formula, space group, system, functional, surface energy σ [J/m^2]
AgInSn, P3m1, "(11-20) surface, 5.0 Å film", PBEsol, 0.6